Simulation summary

## single Mg atom adsorbed on Rh(111)
transition-state theory on RPBE with PBEsol's prefactor results
remark: the same calculation in r2SCAN+rVV10 missed its lab check on barriers; only a scale, as the barrier is under 3 kT
hopping rate per path in the easiest direction at 25 °C: 1.3e+11 s⁻¹
hopping rate per path in the easiest direction at 100 °C: 2.4e+11 s⁻¹
hopping rate per path in the easiest direction at 250 °C: 4.8e+11 s⁻¹
hopping rate per path in the easiest direction at 400 °C: 7e+11 s⁻¹